Simulation summary

formula & symmetry & case & experimental value & functional & remark & result \\
\hline
PdCo & Pmma, orthorhombic & pressurized to 20 GPa & PdCo (phase not stated) at ambient pressure: ordered moment = 2 μB (for Co, neutron diffraction) & r2SCAN-L & - & near-Fermi-level density of states (DOS, window half-width ≈ 0.2 eV) 0.923 states/eV per atom; average Fermi velocity 3.105 10⁵ m/s; spin polarization near E$_{F}$ -75.12 %; largest on-site spin moment 1.902 μ_B \\
Ni$_{4}$La$_{2}$Mg$_{3}$Ca & C222, orthorhombic & at the lattice parameters of CaMg$_{3}$La$_{2}$Pt$_{4}$ & - & r2SCAN meta-GGA & - & near-Fermi-level density of states (DOS, window half-width ≈ 0.2 eV) 0.656 states/eV per atom \\
PbSnCa$_{2}$AsP & P4mm, tetragonal & +3% biaxial (001) strain at constant perpendicular cell length & - & HISS & - & near-Fermi-level density of states (DOS, window half-width ≈ 0.2 eV) 0.212 states/eV per atom; strain energy E$_{s}$ 18.26 meV atom⁻¹; average in-plane stress (tensile positive) 3.282 GPa \\
MoNbB$_{2}$ & Amm2, orthorhombic & at the lattice parameters of CrMoB$_{2}$ & - & GGA-PBEsol & - & near-Fermi-level density of states (DOS, window half-width ≈ 0.2 eV) 0.330 states/eV per atom; average Fermi velocity 6.383 10⁵ m/s \\
YInSe$_{2}$ & C2/c, monoclinic & at the lattice parameters of InBiSe$_{2}$ & - & GGA-PBEsol & - & near-Fermi-level density of states (DOS, window half-width ≈ 0.2 eV) 0.582 states/eV per atom \\
NiMn$_{2}$W & P4/mmm, tetragonal & - & - & r2SCAN-L & - & near-Fermi-level density of states (DOS, window half-width ≈ 0.2 eV) 0.796 states/eV per atom; average Fermi velocity 3.135 10⁵ m/s; spin polarization near E$_{F}$ -22.79 %; largest on-site spin moment 1.360 μ_B \\
HoSeH & P$\bar{6}$m2, hexagonal & - & - & BEEF-vdW & not the ground state & near-Fermi-level density of states (DOS, window half-width ≈ 0.2 eV) 1.872 states/eV per atom; average Fermi velocity 0.588 10⁵ m/s; spin polarization near E$_{F}$ -89.19 %; largest on-site spin moment 3.680 μ_B \\
Al$_{2}$In$_{3}$P$_{5}$ & C2/m, monoclinic & -2.4% equibiaxial strain in (001) & - & GGA-PBEsol & - & near-Fermi-level density of states (DOS, window half-width ≈ 0.2 eV) 0.387 states/eV per atom; strain energy E$_{s}$ 10.95 meV atom⁻¹; average in-plane stress (tensile positive) -4.135 GPa \\
Al$_{2}$PdIr$_{2}$FeTi$_{2}$ & P$\bar{4}$m2, tetragonal & - & - & PBEsol+SOC & - & near-Fermi-level density of states (DOS, window half-width ≈ 0.2 eV) 0.480 states/eV per atom; largest on-site spin moment 0.714 μ_B; largest absolute orbital contribution to an atom's magnetic moment 0.003 μ_B \\
C$_{2}$Si$_{3}$ & Imma, orthorhombic & pressurized to 4.5 GPa & - & r2SCAN meta-GGA & doubtful & near-Fermi-level density of states (DOS, window half-width ≈ 0.2 eV) 0.163 states/eV per atom \\
Bi$_{4}$Au$_{4}$Ba & I4/m, tetragonal & at the lattice parameters of CaAu$_{4}$Bi$_{4}$ & - & DFT-LDA & - & near-Fermi-level density of states (DOS, window half-width ≈ 0.2 eV) 0.348 states/eV per atom \\
Ag$_{4}$Au$_{3}$ & Immm, orthorhombic & +0.75% [100] uniaxial strain & - & GGA-PBEsol & - & near-Fermi-level density of states (DOS, window half-width ≈ 0.2 eV) 0.260 states/eV per atom; strain energy E$_{s}$ 0.170 meV atom⁻¹; σ (uniaxial, tension positive) 0.550 GPa \\